{"formula": "TeO₂F₂", "sg": "P4/mmm", "xc": "PBEsol+D3", "calculated band gap [eV]": 0.36}
{"formula": "Ta3Al4", "sg": "Immm", "xc": "MS-PBEl", "volume [Å³ per atom]": 16.4}
{"formula": "NiPt₄Al₅", "sg": "P3m1", "xc": "r²SCAN", "density of states within about 0.2 eV of the Fermi level [states/eV per atom]": 0.381}
{"formula": "Ti2RuSi2", "sg": "P4/mbm", "xc": "r²SCAN", "volume [Å³ per atom]": 14.5}
{"formula": "Mg₂MnN₃", "sg": "P-1", "case": "-2% uniaxial strain parallel to [001]", "xc": "r²SCAN", "net moment [μB per atom]": 0.00}
{"formula": "FeRh₃Al₂", "sg": "P4/mmm", "case": "(001) biaxial strain, ε = -2.4%", "xc": "PBEsol", "lattice constant a [Å]": 2.884, "lattice constant c [Å]": 9.244, "density [g/cm³]": 9.041, "mean distance to the nearest neighbour [Å]": 2.540, "shortest distance from Al to its first shell of neighbours [Å]": 2.524, "longest distance from Al to its first shell of neighbours [Å]": 2.558}
{"formula": "TiPtSe₃Te", "sg": "Cm", "case": "at p = 1.5 GPa", "xc": "PBEsol+DMFT", "largest lasting moment of a d shell in the paramagnet [μB]": 0.046, "largest instantaneous moment of a d shell [μB]": 1.521, "mass enhancement of the quasiparticles": 1.034}
{"formula": "PbBi₂O₆", "sg": "P-31m", "xc": "PBEsol", "volume [Å³ per atom]": 15.9}
{"formula": "Sn₃Si₂", "sg": "R-3m", "case": "at p = 1.5 GPa", "xc": "optPBE-vdW", "density of states within about 0.2 eV of the Fermi level [states/eV per atom]": 0.056}
{"formula": "Nb₂Ni", "sg": "Fmmm", "case": "atomic ordering with Fmmm symmetry", "xc": "LDA", "density of states within about 0.4 eV of the Fermi level [states/eV per atom]": 0.878}
{"formula": "Al2PAs", "sg": "R3m", "case": "-2.4% biaxial strain in the (10-10) plane", "xc": "mBEEF", "volume [Å³ per atom]": 20.8}
{"formula": "NbGe7C8", "sg": "P3m1", "xc": "r²SCAN", "calculated band gap [eV]": 0.00}
{"formula": "monoclinic yttrium oxide", "case": "at p = 10 GPa", "xc": "PBEsol", "mean electron mass [electron masses]": 1.14}
{"formula": "CdSn₂O₃", "sg": "P4mm", "xc": "TASK", "mean electron mass [electron masses]": 0.84}
{"formula": "Pb4Sn3S7", "sg": "Imm2", "xc": "LDA", "energy of formation [eV per atom]": -0.56}
{"formula": "ZrInAl₂", "sg": "P4/mmm", "xc": "HSEsol+SOC", "elastic constant C33 [GPa]": 185.6, "elastic constant C44 [GPa]": 53.84, "Poisson's ratio (Hill average)": 0.291, "longitudinal speed of sound in a polycrystal [km/s]": 5.408, "transverse speed of sound in a polycrystal [km/s]": 2.935, "elastic Debye temperature [K]": 369.7}
{"formula": "RuCo₂NiAl₂", "sg": "P3m1", "xc": "r²SCAN", "density of states within about 0.2 eV of the Fermi level [states/eV per atom]": 0.590, "spin polarisation near the Fermi level [%]": -43.77, "largest spin moment on one atom [μB]": 1.250}
{"formula": "copper(I) telluride", "sg": "P2₁/c", "xc": "vdW-DF3-opt2", "energy relative to the C2/m structure [meV/atom]": 60.74}
{"formula": "La₃NdTe₄Cl₄", "sg": "Fmm2", "xc": "B3PW91", "net moment [μB per atom]": 0.25}
{"formula": "WSeTe", "sg": "P-3m1", "case": "ordered C2/m structure with 10% unlike-atom pairs", "xc": "r2SCAN+D3(BJ)", "density [g/cm³]": 9.428, "mean distance to the nearest neighbour [Å]": 2.601}
{"formula": "Pd₂AuNiSn₄", "sg": "P-3m1", "xc": "LAK", "remark": "doubtful: it includes the strain energy of another functional's geometry", "energy of formation [eV per atom]": -0.15}
{"formula": "Ti₆O", "sg": "P-31c", "case": "(0001) biaxial strain, ε = -2%", "xc": "GFN1-xTB (tight binding)", "energy relative to the unstrained cell [meV/atom]": 9.678, "mean in-plane stress, positive in tension [GPa]": -5.708}
{"formula": "La₆InGa₂", "sg": "P-62m", "xc": "PET-OMat-S (machine-learned potential)", "lowest optical phonon at the zone centre (negative if imaginary) [cm⁻¹]": 45.21}
{"formula": "TiWS₂Se₂", "sg": "P-3m1", "case": "(0001) biaxial strain, ε = +1%", "xc": "GFN1-xTB (tight binding)", "remark": "doubtful: it relaxed to a cell whose proportions differ from the given one's by over 8%", "density of states within about 0.4 eV of the Fermi level [states/eV per atom]": 0.636, "energy relative to the unstrained cell [meV/atom]": 2.059, "mean in-plane stress, positive in tension [GPa]": 1.678}